Computed values

Calculations on an O atom (bonded to 1 In, 1 Ga and 1 Zn; 2.68 Å from the defect) at an O vacancy holding one H (charge +1; as H on metal; the missing O was bonded to 3 In and 1 Zn; nearest metals Zn at 1.8 Å, In at 2.2 Å, In at 2.4 Å, In at 2.6 Å and In at 3.2 Å) in amorphous In-Ga-Zn oxide (In:Ga:Zn = 2:1:2) with r2SCAN (remark: not checked against measurements; a learned potential made the glass; without the cell's charged background, about 0.2 eV higher per unit of positive charge; with the core hole its sign may differ) yield an initial-state ΔBE(O 1s) vs. the O mean in the defect-free film of -0.26 eV and an initial-state contribution to the O 1s binding energy shift, referenced to the same atom with no defect present of -0.04 eV.